H* on Si-terminated NiSi₂(111) with Cl preadsorbed at a coverage of 5.2 nm⁻² (lateral cell area: 1.15 nm²) was studied in rev-vdW-DF2, where its d_min(H–Si), adsorbate H to surface Si equals 1.50 Å.
Within rev-vdW-DF2, MoH2Cp2 adsorbed on Si-terminated tetragonal MoSi2(112) precovered with 3.0 (Cp) per nm² (lateral cell area: 1.65 nm²) (remark: the search may have missed a lower arrangement of the layer) is found to have a d_min(H–Si), adsorbate H to surface Si of 1.80 Å, a longest Mo-C bond length in the adsorbate of 2.33 Å, a length of the longest C-C bond within the adsorbed species of 1.44 Å and a longest Mo-H bond length in the adsorbate of 1.82 Å.
Within rev-vdW-DF2, H* on Si-terminated Mo₃Si(110) with C preadsorbed at a coverage of 8.9 nm⁻² (lateral cell area: 1.35 nm²) (remark: the surface itself rearranges; may include a further rebuilding of the surface) is found to have a d_min(H–Si), adsorbate H to surface Si of 1.50 Å.